Formula & Case & Functional & Remark & Quadrupole coupling C_Q of ⁷¹Ga [MHz] & Field-gradient asymmetry η \\
\hline
glassy InGaZnO4 & Ga atom (bonded to 3 O and 1 H; to 4 O without the defect; 1.71 Å from the defect) at an O vacancy holding one H (charge -1; as H on metal; the missing O was bonded to 1 Ga and 2 Zn; nearest metals Ga at 1.8 Å, Zn at 2.1 Å, In at 2.5 Å, Zn at 3.0 Å and Zn at 3.4 Å) & r²SCAN & such values missed their lab check; a learned potential made the glass; metals trap two of the electrons, and in HSE06 such forms are almost never as stable as charge +1; includes a lasting rearrangement of the glass & -14.7 & 0.14 \\
glassy Ga2O3 & Ga atom (bonded to 4 O; 3.18 Å from the defect) at interstitial H (charge -1; as H on metal; nearest metals Ga at 1.6 Å, Ga at 2.2 Å, Ga at 2.5 Å, Ga at 2.6 Å and Ga at 3.2 Å) & r²SCAN & such values missed their lab check; a learned potential made the glass; usually not the lowest form at this charge; includes a lasting rearrangement of the glass; the sign means little, as η is near 1 & -30.3 & 0.96 \\